Computed values

Crystal  Symmetry  Method  Remark  Result
HfTiPd2Cu2Al2  P-4m2  r2SCAN meta-GGA  -  atomic volume 14.9 Å^3/atom
LaSe2  C2/m  HSE12  -  theoretical minimum direct energy gap 2.838 eV
marcasite-type OsN₂  -  HSE06 hybrid DFT  -  average DOS within approximately ±0.2 eV of the Fermi level 0.131 states/eV per atom
ZnAl₂SnN₄  I-42m  BEEF-vdW  doubtful  direction-averaged hole mass mh (harmonic mean) 0.441 m₀
YNbO₄  P2/c  TASK  -  me* 2.13 m₀
Sr₂Ni₂InSn₅  Amm2  MACE-MPA-0 (machine-learned potential)  -  E_f -0.43 eV atom⁻¹
Zr₃GeO₈  Pmmm  HSE06 hybrid DFT  without LO-TO splitting  highest-frequency Γ mode without LO–TO splitting 847 cm-1
Ta₂Nb₄Mo₅W  Cm  TM  doubtful: it includes the strain energy of another functional's geometry  E_f -0.08 eV atom⁻¹
Al₃N₂P  P3m1  rev-vdW-DF2  -  average DOS within approximately ±0.2 eV of the Fermi level 0.103 states/eV per atom; isotropic shear modulus μ (Hill approximation) 65.69 GPa; Hill Young's modulus EH 167.5 GPa; elastic stiffness c11 207.2 GPa; elastic stiffness c12 61.99 GPa; elastic stiffness c13 72.80 GPa
IrPt₂  P-3m1  BEEF-vdW  -  atomic volume 15.5 Å^3/atom
Rb₂TaSCl₅  I4mm  rev-vdW-DF2  -  E_f -1.84 eV atom⁻¹
CdPb2Zn2Se5  R3m  r2SCAN meta-GGA  -  E_f -0.62 eV atom⁻¹